orthorhombic Ru2CoNi3Al6 (010) (Cmmm), 18.7 Å film by SevenNet-l3i5 (machine-learned potential) → surface energy 1.7 J/m2